Simulation summary

Al3GaInAs5 (space group R3m); PET-MAD-S 1.6 (machine-learned potential); frequency of the lowest Γ-point optical mode (negative values denote imaginary frequencies) 41.56 cm-1